First-principles data

r2SCAN gives N_O in low-density a-InGaZnO4 (5.24 g/cm³) (O site originally coordinated by two Zn at 1.86 and 1.89 Å and one In at 2.05 Å) (remark: a learned potential made the glass; not checked against measurements, and a related check on crystals missed; a single hole may be bound too weakly; one site in one model) a transition level below conduction band (+1/0) of 1.33 eV, a transition level below conduction band (0/-1) of 0.53 eV, a transition level above valence band (+1/0) of 0.13 eV and a transition level above valence band (0/-1) of 0.93 eV.